Simulation summary

bare NiAl(110), surface Al atom (bonded to 6 Ni and 4 Al, and to O of the adsorbate; 0.1 Å above the adsorbate-free surface's top heavy atom) beside intact adsorbed NO, coverage 1.08 per nm²
functional: r2SCAN+rVV10
shortest Al-Ni bond distance: 2.41 Å
maximum Al–Ni bond length: 2.79 Å
d_min(Al–Al): 2.94 Å
longest Al–Al bond: 2.99 Å
d(Al–O_ads): 1.84 Å